Co at the fcc Ir Σ7 (321)[1̄11] symmetric tilt GB, areal solute density 1/0.83 nm⁻² by DFT (r2SCAN) (remark: not checked against measurements) -> E(solute at its most stable site on either fracture surface) − E(solute on a substitutional site in bulk Ir) -0.76 eV